DFT results

dissociation of adsorbed C2H5 into adsorbed CH3CH and H on Ru(10-11) | harmonic transition-state theory on rev-vdW-DF2 (remark: this method missed its lab check on barriers) | log10(k1/s⁻¹), forward step, T = 200 °C 11.4 | log10(k1/s⁻¹), forward step, T = 300 °C 11.7 | log10(k1/s⁻¹), forward step, T = 400 °C 11.9 | 300 °C reverse rate constant per site at unit coverages, log10(k/s⁻¹) 6.1
decomposition of adsorbed CHC(C)CH to adsorbed CHCC and adsorbed CH on the Mo(111) surface | harmonic transition-state theory on RPBE//rev-vdW-DF2 (remark: the barrier may be too low, as DFT didn't follow the whole path) | log10(k1/s⁻¹), forward step, T = 200 °C 5.6 | log10(k1/s⁻¹), forward step, T = 300 °C 7.0 | log10(k1/s⁻¹), forward step, T = 400 °C 8.0 | 300 °C reverse rate constant per site at unit coverages, log10(k/s⁻¹) 4.1